Simulation summary

optB88-vdW//rev-vdW-DF2 run on CNCNC adsorbed on Ni(111) (remark: the same calculation in rev-vdW-DF2 missed its lab check) finished: formation energy referenced to gas-phase CH4, NH3 and H2 = 6.77 eV
ωB97X-D3(BJ) run on product complex of the gas-phase reaction Si(CH3)2(N(CH3)2)2 + HOSiH2OSiH2OH → Si(CH3)2(N(CH3)2)(OSiH2OSiH2OH) + HN(CH3)2, singlet; second reactant: a molecular model of a pair of neighbouring silanols; surface modeled: silica finished: ΔS(298 K, 1 bar) relative to separated reactants = -190.7 J/(mol K), additional inter-reactant N–H bond distance = 1.70 Å, Mayer bond order of the additional N–H bond between the two reactants = 0.12, Hirshfeld fragment charge (first reactant) = 0.27 e
TASK on r²SCAN+rVV10 geometries run on short-circuited Pt(001)/PbTiO3(001)/Pt(001) capacitor with a tetragonal P4mm film, 17 cation planes thick, ending in TiO2, fcc Pt strained to fit the film, abrupt single-domain model (remark: the same calculation in r2SCAN+rVV10 missed its lab check; includes any change in the interface's bonding) finished: ferroelectric modulation of the electron barrier height (polarisation away from minus towards the electrode) = 0.56 eV
harmonic transition-state theory on optB88-vdW//rev-vdW-DF2 run on dissociation of adsorbed WOI2 into WOI* and I* on Si-terminated t-WSi2(112) (tetragonal) (remark: the same calculation in rev-vdW-DF2 missed its lab check on barriers; the surface itself rearranges; no saddle, as the path falls straight to the products) finished: log10 of the forward rate coefficient in s⁻¹ at 200 °C = 13.0, log10 of the forward rate coefficient in s⁻¹ at 300 °C = 13.1, log10 of the forward rate coefficient in s⁻¹ at 400 °C = 13.1
RPBE on r²SCAN geometries run on bare TiN(100) + 1.4 O/nm², recoil ejection of TiO from the surface, TiO launched as a whole along the outward normal, its Ti having 5 bonds to surface N and lying 1.66 Å below the outermost atom, 0.71 nm² surface cell, T = 0 K (remark: not checked against measurements) finished: rigid separation energy of neutral TiO from the surface (no atoms relaxed) = 6.74 eV
ωB97M-V/SMD//B3LYP-D4 run on HCl-mediated Ge–O bond scission in the GeO2 model cluster GeF3-OGe(OH)3 in water, associative route in 1 M pre-associated etchant with 3 extra explicit solvent waters (remark: this method missed its lab check) finished: reactant complex (RC) electronic energy relative to infinitely separated reactants = -50.7 kJ mol⁻¹, electronic energy of intermediate 1 (adduct) referenced to the infinitely separated reactants = -82.7 kJ mol⁻¹, electronic energy of TS2 (Ge–Cl bond formation) relative to separated reactants = -74.8 kJ mol⁻¹, electronic energy of the addition intermediate Int2 relative to the separated-reactant asymptote = -107.4 kJ mol⁻¹, TS3 electronic energy (H transfer, vs. free reactants) = -105.2 kJ mol⁻¹, electronic energy ΔE of the third reaction intermediate (adduct) measured from the separated reactants = -111.5 kJ mol⁻¹
PBEsol + non-self-consistent spin-orbit coupling on rescaled r²SCAN geometries run on IrAl (space group Pm-3m), free-standing 0.57 nm diameter [111] nanowire, 10 atoms per repeat, as Al5Ir5 finished: N(EF) = 0.756 states/(eV atom)
RPBE run on In3Ni2 (space group P-3m1) (remark: not checked against measurements) finished: G/A (ballistic) across (0001) = 0.410 ×10¹⁵ S/m², G/A (ballistic) across (10-10) = 0.531 ×10¹⁵ S/m², G/A (ballistic) across (11-20) = 0.518 ×10¹⁵ S/m², G/A (ballistic) across (10-11) = 0.508 ×10¹⁵ S/m², direction-averaged specific Sharvin conductance = 0.497 ×10¹⁵ S/m²